{"formula": "exchange reaction Ga(C2H5)2F(g) + Zn(C2H5)2(g) → Ga(C2H5)3(g) + Zn(C2H5)F(g)", "xc": "CCSD(T)//ωB97X-D3(BJ)", "remark": "not checked against measurements", "reaction enthalpy at 298 K [kJ/mol]": 15.2}
{"formula": "gas-phase abstraction SiH(N(CH3)2)3 + Br → Si(N(CH3)2)3 + HBr", "xc": "r²SCAN-D4//ωB97X-D3(BJ)", "reaction enthalpy at 298 K [kJ/mol]": 7.8}
{"formula": "gas-phase abstraction Rh(EtCp)(CO)2 + O → Rh(cyclo[C(CHCH3)CHCHCHCH])(CO)2 + OH", "xc": "PBE0-D3(BJ)//ωB97X-D3(BJ)", "remark": "the same calculation in ωB97M-V missed its lab check on transition metals' reaction enthalpies", "reaction enthalpy at 298 K [kJ/mol]": -72.6}
{"formula": "the gas-phase protolysis SiH2Cl2 + CH3SH → SiHCl2SCH3 + H2", "xc": "PW6B95-D3(BJ)//ωB97X-D3(BJ)", "reaction enthalpy at 298 K [kJ/mol]": -55.6}
{"formula": "homogeneous gas-phase protolytic reaction between SiClF(CH3)2 and HF producing SiClF2CH3 and CH4", "xc": "CCSD(T)//ωB97X-D3(BJ)", "reaction enthalpy at 298 K [kJ/mol]": -145.0}
{"formula": "the gas-phase abstraction Si(OCH3)4 + CH3 → Si(OCH2)(OCH3)3 + CH4", "xc": "PBE0-D3(BJ)//ωB97X-D3(BJ)", "reaction enthalpy at 298 K [kJ/mol]": -36.0}
{"formula": "gas-phase protolysis Zr(N(CH3)2)4 + N2H4 → Zr(N(CH3)2)3(NH2NH) + HN(CH3)2", "xc": "r²SCAN-D4//ωB97X-D3(BJ)", "remark": "the same calculation in ωB97M-V missed its lab check on transition metals' reaction enthalpies", "reaction enthalpy at 298 K [kJ/mol]": -26.4}
{"formula": "exchange reaction SiH2ClCH3(g) + Al(CH3)3(g) → SiH2(CH3)2(g) + Al(CH3)2Cl(g)", "xc": "ωB97M-V//ωB97X-D3(BJ)", "remark": "not checked against measurements", "reaction enthalpy at 298 K [kJ/mol]": -73.4, "Gibbs energy of reaction at 100 °C and 1 bar [kJ/mol]": -71.8, "Gibbs energy of reaction at 200 °C and 1 bar [kJ/mol]": -71.7, "Gibbs energy of reaction at 300 °C and 1 bar [kJ/mol]": -71.6, "Gibbs energy of reaction at 400 °C and 1 bar [kJ/mol]": -71.5}